Calculated properties

[LAK on r2SCAN geometries] amorphous In-Zn oxide (In:Zn = 2:1), Zn atom (bonded to 4 O; 2.42 Å from the defect) at two interstitial H from a split H2 (charge 0; as one H on metal and a hydroxyl; the metals nearest to either H are Zn at 1.6 Å, Zn at 2.4 Å, In at 2.5 Å, Zn at 2.6 Å and In at 2.7 Å) (remark: such values missed their lab check; a learned potential made the glass): quadrupole coupling C_Q of ⁶⁷Zn = -13.6 MHz
[PBEsol] wurtzite-phase AlN in which 25% of the cations are replaced by magnesium and 25% by zirconium, with every second basal cation layer left undoped, unstrained single-domain Al24Mg12Zr12N48 supercell (remark: not checked against measurements): elastic constant C11 = 253 GPa, elastic constant C12 = 117 GPa, elastic constant C13 = 115 GPa, elastic constant C33 = 176 GPa, elastic constant C44 = 67 GPa
[harmonic transition-state theory on rev-vdW-DF2] carbon-depositing step CH2C* → CH2* + C* on the (100) face of iridium (remark: this method missed its lab check on barriers): log10 of the forward rate constant in s⁻¹ (200 °C) = -1.0, log10 of the forward rate constant in s⁻¹ (300 °C) = 1.5, log10 of the forward rate constant in s⁻¹ (400 °C) = 3.2, log10 of the backward rate constant in s⁻¹ (300 °C, per site at unit coverages) = 0.1
[RPBE on r2SCAN geometries] ZrC (zirconium monocarbide) (space group Fm-3m), Sb impurity, chemical-potential range limited by precipitation of the pure elements or by vacancies forming spontaneously, without other compounds as competing phases (remark: the same calculation in r2SCAN missed its lab check; this route is in doubt): equilibrium activation energy of diffusion by Zr vacancies, from its most stable site (Zr-rich) = 10.16 eV, equilibrium activation energy of diffusion by Zr vacancies, from its most stable site (C-rich) = 8.03 eV
[DD-PBE0 on HSE06 geometries] monoclinic ZrO2 (space group P21/c), Se on O's site, charge +3, spin 1/2, on the O site with 3 Zr at a mean 2.09 Å, about C1 symmetry, nucleus: Zr with 7 O at 2.03 to 2.30 Å and 1 Se at 3.54 Å, 3.54 Å from the atom with the most spin (remark: this charge is never the stable one; the isotropic part is numerically unsure by about 3 MHz; the isotropic part lacks core polarization): isotropic ⁹¹Zr hyperfine coupling a = -4.60 MHz
[rev-vdW-DF2] amorphous HfO2 with a surface OH density of 6.7 nm⁻², band of the Hf-O stretch of OH bonded to Hf (2 modes per cell), 1.2 nm² surface cell (remark: such values missed their lab check in r2SCAN+rVV10; one small patch, and a learned potential made the glass): harmonic wavenumber (intensity-weighted mean) = 544 cm-1
[HISS] O vacancy with added F near the interface of SiO2 on the (001) surface of Si (model 2), 0.8 Å on the silicon side of interface no. 1 (remark: one site in one model; a metastable level in HSE06; the passivant doesn't stay bonded at the defect; the same calculation in HSE06 missed its lab check): transition level above valence band of Si (+1/0) = 0.98 eV, transition level above valence band of Si (0/-1) = 1.05 eV
[r2SCAN] Re (rhenium) (space group P63/mmc), freestanding 2.23-nm-thick (0001)-oriented thin film, 10-layer slab at 300 K, current in the [11-20] direction (remark: not checked against measurements): ballistic conductance per width = 29.6 G₀/nm, ballistic conductance per cross-sectional area = 1.03 ×10¹⁵ S/m², ratio to the bulk's ballistic conductance per area = 0.926, ratio to the bulk's conductivity (at the same constant relaxation time) = 0.923
[r2SCAN] AlSb (space group F-43m) doped with S to 1.1×10²¹ cm⁻³ (6.25% substitution of Sb), neutral impurity centers of point symmetry -43m, periodically repeated, lattice vectors from the r2SCAN+rVV10 pristine crystal (remark: not checked against measurements): mean nearest-neighbor distance of S = 2.512 Å, displacement of S from the lattice site = 0.00 Å, mean nearest-neighbor distance of the replaced atom in the undoped host = 2.667 Å
[r2SCAN+rVV10] α-quartz SiO2(10-10) with 7.6 vicinal silanols per nm², etch step (*O)3SiF + HF(g) + HF(g) → (*O)2SiF2 + *OH + HF(g) (HF breaking the Si-O back bond, with a second HF as the proton's relay), cell area 1.31 nm² (remark: the reference surface relaxed to a lower form; charges from the smooth valence density): Bader charge of the reacting O atom at the transition state = -1.55 e, Bader charge of the reacting Si atom at the transition state = 3.26 e
[LAK on r2SCAN geometries] amorphous In-Ga-Zn oxide (In:Ga:Zn = 1:1:4), In atom (with a share of the trapped electrons; neighbours O at 2.17, 2.28, 2.29 and 2.44 Å; H at 2.02 Å; nearest metal In at 2.80 Å; 2.02 Å from the defect) at an O vacancy with one H 3.6 Å away (charge -1; as H on metal; the missing O was bonded to 2 In and 2 Zn; the metals nearest to the vacant site are In at 1.8 Å, In at 2.1 Å, Zn at 2.3 Å, Zn at 2.4 Å and In at 3.5 Å) (remark: such values missed their lab check, which had only other elements; a learned potential made the glass; it may ionize in a larger cell; metals trap two of the electrons, and in HSE06 such forms are almost never as stable as charge +1): quadrupole coupling C_Q of ¹¹⁵In = -188 MHz, field-gradient asymmetry η = 0.71
[r2SCAN+rVV10] non-polar orthorhombic (Pbcn) HfO2 with Al on 3.12% of the cation sites and V on 3.12% of the cation sites, stress-free, one quasi-random Hf30AlVO64 cell: volume per cation site = 35.80 Å³
[HSE06 on r2SCAN geometries] SiC (space group P63mc), Si on C's site at the C core of the basal 90° Shockley partial, 4H polytype, Burgers vector 1/3⟨1-100⟩, line along ⟨11-20⟩, glide plane (0001), core structure: glide set, with the single-period reconstruction, one defect per 12.3 Å of line (remark: the same calculation in r2SCAN missed its lab check in Si; the clean core has a lower form, which was corrected for): binding energy to the dislocation (positive if they attract, charge 0) = 2.41 eV, binding energy to the dislocation (positive if they attract, charge +1) = 2.96 eV
[r2SCAN] ZnO (zinc(II) oxide) (space group P63mc), wurtzite-type, shear along [1-100] on (0001) superimposed on a constant 4 GPa hydrostatic pressure, other stresses relaxed, stress and strain excluding the hydrostatic preload: distance between the Zn-O neighbours that the load stretches most (at 17.5% shear strain) = 1.974 Å, distance between the Zn-O neighbours that the load stretches most (at 21% shear strain) = 1.980 Å, distance between the Zn-O neighbours that the load stretches most (at 24.5% shear strain) = 1.990 Å, distance between the Zn-O neighbours that the load stretches most (at 28% shear strain) = 2.003 Å, distance between the Zn-O neighbours that the load stretches most (at 31.5% shear strain) = 2.023 Å, distance between the Zn-O neighbours that the load stretches most (at 35% shear strain) = 2.051 Å
[ωB97X-D3(BJ)] the gas-phase ligand exchange TaH3Cp2 + AlCl3 → TaH3CpCl + AlCpCl2: Ta-Cl distance (new bond in the first product) = 2.30 Å, Ta-Cl Mayer bond order (new bond in the first product) = 1.10, Hirshfeld charge on the Ta in the first product = 0.38 e, Al-C distance (new bond in the second product) = 2.19 Å, Al-C Mayer bond order (new bond in the second product) = 2.18, Hirshfeld charge on the Al in the second product = 0.46 e
[ωB97X-D3(BJ)] the product complex of the gas-phase silylation Sc(acac)3 + SiH4 → Sc(SiH3)(acac)2 + Hacac, singlet; Hacac: acetylacetone (enol), acac: acetylacetonate: H-O distance (bond that the reaction forms) = 0.99 Å, H-O Mayer bond order (bond that the reaction forms) = 0.90
[RPBE on rescaled r2SCAN geometries] TiAl3 (titanium trialuminide) (space group I4/mmm), point defect P_i, phosphorus in its most stable position, adjacent to 5 Al and 4 Ti, off-site displacement of host Al, uptake from PH3 with H2 evolution (remark: not checked against measurements): solution energy (without zero-point energy) = 1.64 eV, solution energy (with zero-point energy from r2SCAN) = 1.47 eV
[DD-PBE0 on HSE06 geometries] C (carbon) (space group Fd-3m), point defect Pd_C, -1 charge state, S = 3/2, nearly tetrahedral (Td) symmetry: net spin on all the C atoms = 2.15 electrons, net spin on all the Pd atoms = 0.85 electrons
[HSE06] zinc-blende SiGe, point defect Ni_Si, an ordered alloy, charge -1, spin 1/2, about Cs symmetry, nucleus: Si with 4 Ge at 2.40 to 2.43 Å, 3.96 Å from the atom with the most spin, mean of 2 alike (remark: not the lowest state that a search found; not HSE06's ground state; the isotropic part lacks core polarization): principal ²⁹Si hyperfine value (smallest in size) = 5.12 MHz, principal ²⁹Si hyperfine value (middle in size) = 5.28 MHz, principal ²⁹Si hyperfine value (largest in size) = 10.4 MHz
[r2SCAN+rVV10] otherwise H-covered Si(110), band of the antisymmetric Si-H stretch of SiH3 bonded to Si (one mode per cell) at the reacting site after the step Si2H6(g) → SiH3* + SiH3* (at two bonded surface atoms (bare Si and bare Ge)), 1.3 nm² cell (remark: not checked against measurements; the product may have lower forms): infrared intensity (per cell, field normal to the surface) = 5.7 km/mol
[LAK on r2SCAN geometries] amorphous InGaZnO4, O atom (neighbours Ga at 1.83 Å (which has 3 O), Ga at 1.92 Å (5 O), In at 2.17 Å (5 O); 2.92 Å from the defect) at an O vacancy holding one H (charge 0; as H on metal; the missing O was bonded to 1 Ga and 3 Zn; nearest metals Zn at 1.7 Å, Zn at 1.9 Å, Ga at 2.1 Å, Zn at 2.2 Å and In at 3.4 Å) (remark: a learned potential made the glass; it may ionize in a larger cell; this form is never the stable one in HSE06): net s spin on the atom (in its PAW sphere) = 0.004 electrons, net p spin on the atom (in its PAW sphere) = 0.031 electrons
[HSE06 ΔSCF on r2SCAN+rVV10 geometries] hydroxylated α-Al2O3(0001) termination with 15.3 μ-OH/nm², Cl atom (in Cl5Ga2; bonded to 2 Ga) of the adsorbed product of the step O-H* + Ga2Cl6 → O-Ga2Cl5* + HCl, 0.73 nm⁻² coverage (remark: its lab check passed, but had no case like this; the product may have lower forms): core-level Cl 2p3/2 binding energy (from the vacuum level of the adsorbate-free surface, calibrated to one measured line) = 203.08 eV
[r2SCAN molecular dynamics] p(2×2)-reconstructed Ge(100) slab (initially adsorbate-free, tilted dimers) with O added at a surface density of 18.8 nm⁻², recoil ejection of GeO from the surface, kick along the outward normal to the group GeO as a whole with ligands that it shared with its neighbours, which has 3 Ge-O and 1 O-Ge bonds to the surface and whose Ge lies 1.11 Å below the highest atom, 1.28 nm² cell at 0 K, one trajectory after a recoil of 18.21 eV, the departing fragment being the kicked atoms with any ligands that hung on them, less any that have broken away: magnetic moment within the departing fragment's atomic spheres (at 100.11 fs) = 0.04 μB, magnetic moment within the departing fragment's atomic spheres (at 134.23 fs) = 0.00 μB, magnetic moment within the departing fragment's atomic spheres (at 181.9 fs) = 0.00 μB
[RPBE-D3//r2SCAN+rVV10] MeOH adsorbed on AlN(10-10), with one NH2 on each top Al and one H on each top N, molecular adsorbate, areal density 1.08 nm⁻² (remark: not checked against measurements): adsorption energy (negative if bound) = -0.54 eV